Computed values

[DFT-LDA] ZnSn₅O₆ (P4mm, No. 99): electron effective mass = 0.35 m_0
[PW91] BaZnOSe (Pm), -1.5% biaxial strain in the (001) plane: electron effective mass = 0.36 m_0
[DFT (PBEsol)] In₂Sc₅N₇ (Immm, No. 71): electron effective mass = 0.32 m_0
[PBEsol+U] TiO2 (P3221), +1.6% uniaxial strain along [1-100], other dimensions held: electron effective mass = 1.40 m_0; vs experiment: unstrained TiO2 (anatase, I41/amd): electron mass 1 m_e (approximate)